## amorphous indium gallium zinc oxide with an atomic ratio of In:Ga:Zn = 3:1:1, In atom (bonded to 5 O at 2.08 to 2.28 Å), non-defective cell, melt-quench realization 8
LAK on r²SCAN geometries results
remark: such values missed their lab check, which had only other elements; a learned potential made the glass
¹¹⁵In quadrupolar coupling constant C_Q: 192 MHz

## amorphous In-Ga-Zn oxide (In:Ga:Zn = 3:2:1), In atom (bonded to 6 O; 3.39 Å from the defect) at interstitial H (charge -1; as H on metal; nearest metals Ga at 1.6 Å, Zn at 1.8 Å, Ga at 2.9 Å, Ga at 3.2 Å and In at 3.4 Å)
HSE06 on r²SCAN geometries results
remark: such values missed their lab check, which had only other elements; a learned potential made the glass; usually not the lowest form at this charge
¹¹⁵In quadrupolar coupling constant C_Q: 149 MHz

## amorphous indium gallium zinc oxide with an atomic ratio of In:Ga:Zn = 2:1:2, In atom (with a share of the trapped electrons; neighbours O at 2.10, 2.13, 2.21 and 2.36 Å; nearest metal In at 2.86 Å; 2.94 Å from the defect) at interstitial H (charge -1; as a hydroxyl; nearest metals In at 2.6 Å, Zn at 2.6 Å, Zn at 2.6 Å, In at 2.7 Å and In at 2.8 Å)
DFT-r2SCAN results
remark: such values missed their lab check, which had only other elements; a learned potential made the glass; it may ionize in a larger cell; metals trap two of the electrons, and in HSE06 such forms are almost never as stable as charge +1
¹¹⁵In quadrupolar coupling constant C_Q: 166 MHz
EFG asymmetry parameter η: 0.27

## a-In2O3, In atom (bonded to 5 O at 2.10 to 2.20 Å), non-defective cell, melt-quench realization 7
LAK on r²SCAN geometries results
remark: such values missed their lab check, which had only other elements; a learned potential made the glass
¹¹⁵In quadrupolar coupling constant C_Q: 151 MHz

## amorphous indium zinc oxide with an atomic In:Zn ratio of 2:1, In atom (bonded to 6 O; 3.76 Å from the defect) at an O vacancy holding one H (charge +1; as H on metal; the missing O was bonded to 3 In; nearest metals In at 2.1 Å, In at 2.2 Å, In at 2.5 Å, Zn at 3.1 Å and Zn at 3.1 Å)
DFT-r2SCAN results
remark: such values missed their lab check, which had only other elements; a learned potential made the glass
¹¹⁵In quadrupolar coupling constant C_Q: 203 MHz
EFG asymmetry parameter η: 0.20

## amorphous indium gallium oxide with an atomic In:Ga ratio of 3:1, In atom (bonded to 5 O; 3.48 Å from the defect) at an O vacancy (charge +2; the missing O was bonded to 2 In and 1 Ga; nearest metals In at 2.3 Å, Ga at 2.3 Å, In at 2.4 Å, Ga at 3.2 Å and In at 3.4 Å)
HSE06 on r²SCAN geometries results
remark: such values missed their lab check, which had only other elements; a learned potential made the glass; includes a lasting rearrangement of the glass
¹¹⁵In quadrupolar coupling constant C_Q: -153 MHz

## amorphous indium gallium oxide with an atomic In:Ga ratio of 2:1, In atom (bonded to 6 O; 3.53 Å from the defect) at an O vacancy with one H 2.6 Å away (charge -1; as H on metal; the missing O was bonded to 2 In and 1 Ga; the metals nearest to the vacant site are In at 1.4 Å, In at 1.9 Å, Ga at 2.2 Å, In at 3.4 Å and In at 3.4 Å)
HSE06 on r²SCAN geometries results
remark: such values missed their lab check, which had only other elements; a learned potential made the glass; metals trap two of the electrons, and in HSE06 such forms are almost never as stable as charge +1
¹¹⁵In quadrupolar coupling constant C_Q: -94 MHz

## amorphous indium gallium zinc oxide with an atomic ratio of In:Ga:Zn = 5:1:3, In atom (bonded to 5 O and 1 H; to 5 O without the defect; 2.27 Å from the defect) at interstitial H (charge -1; as H on metal; nearest metals Zn at 1.7 Å, Zn at 1.9 Å, In at 2.3 Å, Ga at 2.4 Å and Zn at 3.1 Å)
LAK on r²SCAN geometries results
remark: such values missed their lab check, which had only other elements; a learned potential made the glass; usually not the lowest form at this charge
¹¹⁵In quadrupolar coupling constant C_Q: -77 MHz